Crystal & Space group & Case & Theory & Remark & Result \\
\hline
2H-tungsten diselenide & - & point defect Mo_i & r²SCAN+rVV10 & the spin is unsure; a lower state may be missing; this charge state isn't settled & μ_Mo in the PAW sphere at defect charge state q = +3 2.43 μB; μ_Mo in the PAW sphere at defect charge state q = +2 2.98 μB; μ_Mo in the PAW sphere at defect charge state q = 0 2.28 μB; μ_Mo in the PAW sphere at defect charge state q = -1 1.93 μB \\
MgZnSe2 & No. 115 & point defect Mo_i, an ordered alloy & r²SCAN+rVV10 & the spin is unsure; a lower state may be missing & μ_Mo in the PAW sphere at defect charge state q = +2 1.65 μB; μ_Mo in the PAW sphere at defect charge state q = +1 0.88 μB; μ_Mo in the PAW sphere at defect charge state q = -1 2.40 μB \\